Simulation summary

GaAs(100)-(2×2), ending in As-S pairs, recoil ejection of Ga from the surface, kick along the outward normal to Ga, 3 Ga-As and 1 Ga-S bonds to the surface, 1.50 Å below the highest atom, 1.28 nm² cell at 0 K, one trajectory at 9.38 eV recoil by r²SCAN molecular dynamics → ΔE_pot(t = 10.19 fs) 0.93 eV, ΔE_pot(t = 21.97 fs) 2.59 eV, ΔE_pot(t = 35.38 fs) 3.28 eV, ΔE_pot(t = 47.48 fs) 3.44 eV, ΔE_pot(t = 62.59 fs) 3.59 eV, ΔE_pot(t = 78.1 fs) 3.90 eV
clean W(100), recoil ejection of W from the surface, initial kinetic energy 13.4 eV on the highest W atom (W-W bonds to the surface: 9), velocity 25° from the outward normal at a random open azimuth, 0.80 nm² cell, 0 K, one trajectory by r²SCAN molecular dynamics → ΔE_pot(t = 17.44 fs) 1.25 eV, ΔE_pot(t = 32.99 fs) 2.66 eV, ΔE_pot(t = 49.53 fs) 3.70 eV, ΔE_pot(t = 70 fs) 4.64 eV, ΔE_pot(t = 94.9 fs) 5.55 eV, ΔE_pot(t = 121.36 fs) 6.40 eV
F-bearing amorphous Al2O3, rearranged, recoil ejection of Al from the surface, kick along the outward normal to Al, 3 Al-O and 1 Al-F bonds to the surface, 2.74 Å below the highest atom, 1.11 nm² cell at 0 K, one trajectory at 20.64 eV recoil by r²SCAN molecular dynamics (remark: a learned potential made the glass) → ΔE_pot(t = 4.5 fs) 1.58 eV, ΔE_pot(t = 9.26 fs) 4.11 eV, ΔE_pot(t = 13.56 fs) 6.45 eV, ΔE_pot(t = 19.34 fs) 9.49 eV, ΔE_pot(t = 26.11 fs) 12.01 eV, ΔE_pot(t = 32.48 fs) 13.10 eV
Si(111) surface capped with one H per outermost atom and then modified by adding HF at an areal density of 5.2 nm⁻², recoil ejection of F from the surface, one trajectory with 8.741 eV imparted along the outward normal to the topmost atom, F, held to the surface by 1 F-Si bond, 1.15 nm² surface cell at 0 K by r²SCAN molecular dynamics → ΔE_pot(t = 71.68 fs) 6.49 eV
bare TiN(100), one impact of a neutral 25 eV Xe atom, incident along the normal, aimed at a point 0.1 Å from the highest Ti atom, on a line that passes 0.10 Å from Ti 0.2 Å below the top and 0.10 Å from N 2.2 Å below the top, slab at 0 K, depths below the host's highest atom, negative above it by r²SCAN molecular dynamics (remark: one trajectory, not a mean) → ΔE_pot(t = 1.3 fs) -0.04 eV, ΔE_pot(t = 11.6 fs) -0.07 eV, ΔE_pot(t = 22.3 fs) -0.07 eV, ΔE_pot(t = 33 fs) 0.40 eV, ΔE_pot(t = 44.1 fs) 4.67 eV, ΔE_pot(t = 51.8 fs) 10.00 eV
adsorbate-free amorphous InGaZnO4, one impact of a neutral 25 eV Cl atom, normal incidence, impact parameters 0.86 Å to O (2.0 Å deep) and 1.02 Å to Zn (2.0 Å deep), slab at 0 K, depth measured from the topmost host atom, positive inward by r²SCAN molecular dynamics (remark: one trajectory, not a mean; a learned potential made the glass) → ΔE_pot(t = 32.7 fs) 6.73 eV, ΔE_pot(t = 49.4 fs) 6.12 eV, ΔE_pot(t = 101.9 fs) 13.83 eV, ΔE_pot(t = 143.1 fs) 14.23 eV, ΔE_pot(t = 185.1 fs) 14.54 eV, ΔE_pot(t = 269.7 fs) 12.36 eV
aminated monoclinic HfO2(001), with 3.8 bridging NH2 and 3.8 bridging OH per nm², then modified (added HF: 5.7 per nm²), recoil ejection of F from the surface, 8.616 eV primary knock-on atom F, 2.32 Å deeper than the outermost atom, 1 F–Hf bond to the slab, directed along the normal toward vacuum, 1.06 nm² cell, 0 K, one simulation by r²SCAN molecular dynamics (remark: the fragment may still share charge with the slab where its flight was stopped) → ΔE_pot(t = 47.23 fs) 4.30 eV, ΔE_pot(t = 54.31 fs) 4.54 eV, ΔE_pot(t = 63.16 fs) 4.70 eV, ΔE_pot(t = 70.66 fs) 4.87 eV, ΔE_pot(t = 79.66 fs) 5.08 eV
surface obtained by adding 6.3 Cl atoms per nm² to bare Al(100), recoil ejection of AlCl from the surface, kick along the outward normal to the group fragment of 1 Al and 1 Cl as a whole with ligands that it shared with its neighbours, which has 7 Al-Al and 1 Cl-Al bonds to the surface and whose Al lies 5.03 Å below the highest atom, 1.27 nm² cell at 0 K, one trajectory after a recoil of 4.885 eV by r²SCAN molecular dynamics → ΔE_pot(t = 14.59 fs) 0.39 eV, ΔE_pot(t = 26.99 fs) 0.99 eV, ΔE_pot(t = 43.02 fs) 1.76 eV, ΔE_pot(t = 63.32 fs) 2.45 eV, ΔE_pot(t = 86.59 fs) 3.10 eV, ΔE_pot(t = 109.96 fs) 3.38 eV
surface obtained by adding 9.1 H atoms per nm² to bare Cu(111), recoil ejection of CuH from the surface, single trajectory, E_recoil = 5.359 eV, whole-group kick of CuH (shared ligands counted) outward along the normal, 9 Cu-Cu + 1 Cu-H + 2 H-Cu anchoring bonds, Cu depth 0.93 Å below the highest atom, 0.66 nm² cell at 0 K by r²SCAN molecular dynamics → ΔE_pot(t = 13.99 fs) 0.30 eV, ΔE_pot(t = 27.11 fs) 0.79 eV, ΔE_pot(t = 40.23 fs) 1.44 eV, ΔE_pot(t = 55.63 fs) 2.32 eV, ΔE_pot(t = 75.43 fs) 3.41 eV, ΔE_pot(t = 99.63 fs) 4.33 eV
non-crystalline SiO2 with Si-CH3 groups at 4.1 per nm², recoil ejection of Si(CH3) from the surface, one run with Si(CH3) recoiling as a unit at an initial 30.63 eV along the outward normal, bound to the surface by 3 Si–O bonds, its Si starting 2.25 Å below the uppermost atom, 1.45 nm² supercell at 0 K by r²SCAN molecular dynamics (remark: a learned potential made the glass) → ΔE_pot(t = 42.14 fs) 16.09 eV
AlN(0001), with NH2 on three in four of the top Al atoms and NH3 on the rest, then modified (NH2 replaced by F: 1.0 per nm²), recoil ejection of AlF from the surface, one run with AlF recoiling as a unit at an initial 15.69 eV along the outward normal, bound to the surface by 3 Al–N bonds, its Al starting 2.52 Å below the uppermost atom, 1.00 nm² supercell at 0 K by r²SCAN molecular dynamics (remark: may be off, as the trajectory didn't conserve energy well) → ΔE_pot(t = 90.61 fs) 13.06 eV, ΔE_pot(t = 175.72 fs) 10.80 eV, ΔE_pot(t = 211.72 fs) 11.81 eV, ΔE_pot(t = 236.56 fs) 10.46 eV, ΔE_pot(t = 265.68 fs) 11.71 eV